First-principles data

formula, functional, remark, result
Si0.5625Ge0.4375/Si0.9375Sn0.0625 on Si0.9375Sn0.0625(110), HSE06+SOC, -, electron barrier from the first layer into the second layer -0.182 eV; hole barrier from the first layer into the second layer 0.200 eV; computed band gap Eg of the first layer 0.946 eV; computed band gap Eg of the second layer 0.964 eV
I41/amd YSi2(001) on F-43m ZnS(110), r²SCAN+rVV10, -, shortest distance across the interface 2.27 angstrom; interface dipole barrier -0.464 eV
"film of hexagonal NiAs(10-10) on pyroxene-type BiGaO3(100), coincidence cell 2", r²SCAN+rVV10 with HSE06 band edges, this method failed a lab check: a barrier's change between two metals on one substrate, n-type Schottky barrier 0.503 eV; p-type Schottky barrier 2.44 eV
trigonal SnS2(0001)/orthorhombic KO(111) junction, r²SCAN+rVV10 with HSE06 band edges, -, hole barrier from the film into the substrate -1.05 eV; electron barrier from the substrate into the film -3.00 eV